Computed values

Calculations on AgHg3 in #25 with GGA-PBEsol yield a compression modulus of 55 GPa.
With SevenNet-l3i5 (machine-learned potential), we obtain for SnInW6 in #200 a compression modulus of 206 GPa.
Calculations on cubic perovskite MoBaO3 with SevenNet-l3i5 (machine-learned potential) yield a compression modulus of 147 GPa.
With PET-MAD-S 1.6 (machine-learned potential), we obtain for SrAgAl in P-62m a compression modulus of 45 GPa.
With SevenNet-0 (machine-learned potential), we obtain for Ga3PtRu2 in #123 a compression modulus of 177 GPa.
With MACE-MPA-0 (machine-learned potential), we obtain for Al4Ga2AsSb5 in #25 a compression modulus of 53 GPa.
With PET-OMat-S (machine-learned potential), we obtain for PtMn3Nb2 in #194 a compression modulus of 213 GPa.
With PET-OMat-S (machine-learned potential), we obtain for BiAg3Rb2CsSb in #160 a compression modulus of 15 GPa.
With MACE-MPA-0 (machine-learned potential), we obtain for Rh6FeCuGa8 in I4/mmm a compression modulus of 160 GPa.
Calculations on Au2Li7 in #162 with SevenNet-l3i5 (machine-learned potential) yield a compression modulus of 27 GPa.
With PET-MAD-S 1.6+D3(BJ) (machine-learned potential), we obtain for ordered Ga0.5Al0.5Te0.125Se0.875 in #156 a compression modulus of 30 GPa.
Calculations on Mn3Ir in P63/mmc (at 2 GPa) with GGA-PBEsol yield a compression modulus of 339 GPa.
With r²SCAN, we obtain for SnAuSb in #156 a compression modulus of 62 GPa.
With HSE, we obtain for Cs2CeBr6 in P-3m1 (on the lattice of Cs2CeCl6) a compression modulus of 23 GPa.
With GGA-PBEsol, we obtain for Cu2Au3 in #166 a compression modulus of 168 GPa.
Calculations on Al3Ru4Ta in #123 with HISS yield a compression modulus of 256 GPa.